{"compound": "scandium iridium oxide Sc3IrO", "space_group": "Cmcm", "method": "r2SCAN", "electric field gradient Vzz at Ir [×10²¹ V/m²]": 19.9, "Ir-site field-gradient asymmetry parameter": 0.59, "modulus of the iridium nuclear quadrupole coupling e²Qq/h [MHz]": 392, "highest ν_NQR(Ir) [MHz]": 207}
{"compound": "Na4UPu3S8", "space_group": "R-3m", "method": "r2SCAN", "magnetization M [Bohr magnetons per atom]": 1.1}
{"compound": "CrNi3Rh2 intermetallic", "space_group": "C2/m", "method": "r2SCAN", "plasma frequency [eV]": 2.40, "Fermi-surface rms average of vF [×10⁵ m/s]": 1.47, "ρ0λ product [×10⁻¹⁶ Ω m²]": 14.5, "minimum unscreened plasma frequency [eV]": 1.95, "maximum plasma frequency [eV]": 2.77, "ρ0λ along the best axis [×10⁻¹⁶ Ω m²]": 11.2}
{"compound": "Sr2InNbO6", "space_group": "P21/c", "system": "In vacancy", "method": "r2SCAN with HSE06 band edges", "transition level ε(3+/2+) measured from the VBM [eV]": 1.09, "transition level ε(3+/2+) measured down from the CBM [eV]": 4.19, "transition level ε(2+/+) measured from the VBM [eV]": 1.17, "transition level ε(2+/+) measured down from the CBM [eV]": 4.11, "transition level ε(+/0) measured from the VBM [eV]": 1.41, "transition level ε(+/0) measured down from the CBM [eV]": 3.86}
{"compound": "Sr2Zn2Sb2O", "space_group": "P6_3/mmc", "system": "valence-band holes", "method": "r2SCAN + spin-orbit coupling", "remark": "The undoped crystal's own electrons and holes change the coefficient by 10 μV/K or more up to 10¹⁸ per cm³ at 900 K, and the second set's often at heavier doping and lower temperature too. Those values hang on the gap, and on giving electrons and holes the same relaxation time. r2SCAN usually makes a gap too narrow. HSE06 gives these bands a gap of 0.94 eV", "maximum power factor divided by relaxation time at 300 K [×10¹⁰ W/(m K² s)]": 2.4}
{"compound": "tavorite LiFe(PO4)(OH)", "method": "r2SCAN + spin-orbit coupling", "anisotropy constant K [MJ/m³]": 0.13, "E_MAE [meV per magnetic atom]": 0.069}
{"compound": "lanthanum tin germanide La4SnGe", "space_group": "P2_1/m", "method": "r2SCAN", "electric field gradient Vzz at Sn [×10²¹ V/m²]": 6.58, "Sn-site field-gradient asymmetry parameter": 0.41, "electric field gradient Vzz at Ge [×10²¹ V/m²]": 5.43, "Ge-site field-gradient asymmetry parameter": 0.48, "modulus of the germanium nuclear quadrupole coupling e²Qq/h [MHz]": 25.7, "highest ν_NQR(Ge) [MHz]": 4.21}
{"compound": "YZrAu", "space_group": "P21/m", "system": "197Au Mössbauer spectrum", "method": "r2SCAN", "QS(Au) [mm/s]": 2.51, "electric field gradient Vzz at Au [×10²¹ V/m²]": 23.5, "Au-site field-gradient asymmetry parameter": 0.20}
{"compound": "Sr2MgWO6", "space_group": "I4/m", "system": "W vacancy", "method": "HSE06", "transition level ε(3+/2+) measured from the VBM [eV]": 1.21}
{"compound": "Sb2(SO4)3", "space_group": "P2_1/c", "system": "Cu_i center", "method": "r2SCAN with HSE06 band edges", "unpaired-electron count n_unp at a net charge of +3": 2}
{"compound": "Zr2CoNi", "space_group": "P21/m", "method": "r2SCAN", "remark": "The state that began with all its spins parallel has lost its moments, and lies 6.1 meV per spin above this order in r2SCAN, which is far less than parallel spins do in the model. So its spins don't follow the model, and none of these values can be relied on", "mean spins by Hirshfeld partitioning (Co) [μB]": 0.84}
{"compound": "KCuZrSe3", "space_group": "Cmcm", "system": "Cu on Zr's site", "method": "HSE06", "remark": "further charges may be stable", "transition level ε(2-/3-) measured from the VBM [eV]": 0.34, "transition level ε(2-/3-) measured down from the CBM [eV]": 0.68}
{"compound": "iron zirconium germanide Fe2ZrGe", "space_group": "Fm-3m", "method": "r2SCAN + spin-orbit coupling", "orbital magnetic moment of iron with spins along the a axis [μ_B]": 0.054}
{"compound": "ReRh2Pt2 intermetallic", "space_group": "I4/mmm", "method": "r2SCAN", "electric field gradient Vzz at Re [×10²¹ V/m²]": 0.21, "modulus of the rhenium nuclear quadrupole coupling e²Qq/h [MHz]": 9.90, "highest ν_NQR(Re) [MHz]": 2.97}
{"compound": "YbPo", "space_group": "Fm-3m", "system": "valence-band holes", "method": "HSE06 + spin-orbit coupling", "thermopower at 900 K for a doping level of 1e+18 cm⁻³ [μV K⁻¹]": -51, "thermopower at 900 K for a doping level of 1e+20 cm⁻³ [μV K⁻¹]": 154, "thermopower at 900 K for a doping level of 1e+21 cm⁻³ [μV K⁻¹]": 52}
{"compound": "Cd2Os(CN)6", "space_group": "P-31m", "system": "189Os Mössbauer spectrum", "method": "r2SCAN", "Os quadrupole coupling constant [mm/s]": -5.15, "electric field gradient Vzz at Os [×10²¹ V/m²]": -7.23, "Os-site field-gradient asymmetry parameter": 0.00}